First-principles data

## amorphous In-Zn oxide (In:Zn = 1:3), Zn atom (bonded to 4 O; 2.66 Å from the defect) at interstitial H (charge -1; as H on metal; nearest metals Zn at 1.7 Å, Zn at 1.7 Å, Zn at 2.6 Å, Zn at 2.6 Å and Zn at 2.7 Å)
DFT (r2SCAN) results
remark: such values missed their lab check; a learned potential made the glass; usually not the lowest form at this charge
electric quadrupole interaction constant C_Q(⁶⁷Zn): 14.3 MHz
quadrupolar asymmetry parameter ηQ: 0.47

## amorphous InGaZnO4 of low density (5.53 g/cm³), Zn atom (bonded to 4 O; 2.36 Å from the defect) at interstitial H (charge -1; as a hydroxyl; nearest metals Zn at 2.4 Å, Ga at 2.4 Å, Ga at 2.5 Å, Ga at 2.6 Å and In at 2.7 Å)
DFT (r2SCAN) results
remark: such values missed their lab check; a learned potential made the glass; metals trap two of the electrons, and in HSE06 such forms are almost never as stable as charge +1; includes a lasting rearrangement of the glass
electric quadrupole interaction constant C_Q(⁶⁷Zn): 15.2 MHz
quadrupolar asymmetry parameter ηQ: 0.64

## amorphous In-Ga-Zn oxide (In:Ga:Zn = 2:1:1), Zn atom (bonded to 4 O at 1.91 to 2.08 Å), defect-free, quenched sample 1
LAK on r2SCAN geometries results
remark: such values missed their lab check; a learned potential made the glass; the sign means little, as η is near 1
electric quadrupole interaction constant C_Q(⁶⁷Zn): -21.8 MHz

## a-In–Ga–Zn–O with cation ratio In:Ga:Zn = 4:2:3, Zn atom (bonded to 4 O at 1.89 to 2.08 Å), quenched structure 2, no defects
r2SCAN with semicore states results
remark: such values missed their lab check; a learned potential made the glass
electric quadrupole interaction constant C_Q(⁶⁷Zn): -33.7 MHz

## a-In–Ga–Zn–O with cation ratio In:Ga:Zn = 3:1:2, Zn atom (bonded to 4 O at 1.94 to 2.04 Å), quenched structure 4, no defects
LAK on r2SCAN geometries results
remark: such values missed their lab check; a learned potential made the glass
electric quadrupole interaction constant C_Q(⁶⁷Zn): 15.0 MHz

## a-In–Ga–Zn–O with cation ratio In:Ga:Zn = 1:1:4, Zn atom (with a share of the trapped electrons; neighbours O at 1.91, 1.99 and 2.10 Å; nearest metal Zn at 2.42 Å; 1.83 Å from the defect) at an O vacancy (charge 0; the missing O was bonded to 1 In and 3 Zn; nearest metals Zn at 1.5 Å, Zn at 1.7 Å, Zn at 1.8 Å, In at 2.3 Å and Zn at 3.3 Å)
DFT (r2SCAN) results
remark: such values missed their lab check; a learned potential made the glass
electric quadrupole interaction constant C_Q(⁶⁷Zn): 21.0 MHz
quadrupolar asymmetry parameter ηQ: 0.75

## amorphous Ga-Zn mixed oxide with a molar Ga-to-Zn ratio of 2:1, Zn atom (bonded to 4 O; 4.00 Å from the defect) (the lower in coupling of 2 such) at an O vacancy (charge 0; the missing O was bonded to 3 Ga; nearest metals Ga at 1.4 Å, Ga at 1.6 Å, Ga at 2.3 Å, Ga at 3.4 Å and Zn at 3.4 Å)
DFT (r2SCAN) results
remark: such values missed their lab check; a learned potential made the glass
electric quadrupole interaction constant C_Q(⁶⁷Zn): -28.6 MHz
quadrupolar asymmetry parameter ηQ: 0.62

## a-In–Ga–Zn–O with cation ratio In:Ga:Zn = 1:1:2, Zn atom (bonded to 4 O; 2.85 Å from the defect) at an O vacancy (charge 0; the missing O was bonded to 1 In and 2 Zn; nearest metals In at 1.8 Å, Zn at 1.8 Å, Zn at 2.2 Å, Zn at 2.8 Å and In at 3.4 Å)
LAK on r2SCAN geometries results
remark: such values missed their lab check; a learned potential made the glass; the sign means little, as η is near 1
electric quadrupole interaction constant C_Q(⁶⁷Zn): 11.4 MHz